First-principles data

With HSE, we obtain for WCaO4(010) surface (space group No. 13) (film thickness 11.5 Å) a ⟨dNN⟩ of 1.877 Å, a slab thickness d between the centres of the outermost atoms of 10.24 Å and a minimum nearest-neighbour distance of 1.751 Å.

With r²SCAN, we obtain for a zinc dopant on a gallium site (next to 1 Ga and 3 Pt) in Ga3PtY3 (space group No. 2) (1/12 substitution) a lattice parameter along the a axis of 4.312 Å, a b lattice parameter of 5.760 Å, a c-axis lattice parameter of 13.60 Å, a doped-site bond distance d_avg, averaged over the 4 nearest neighbours of 2.670 Å and a ΔV/V (per-atom volumes) of -0.083 %.

With HSE, we obtain for Ag4Mg7Ca3 (space group No. 12) a density of states N(E) averaged over approximately EF ± 0.4 eV of 0.450 states/eV per atom.

Calculations on a neutral Al vacancy in YInAlN3 (space group P21) (36-atom cell) with r²SCAN yield a theoretical E_LUMO − E_HOMO of 0.613 eV.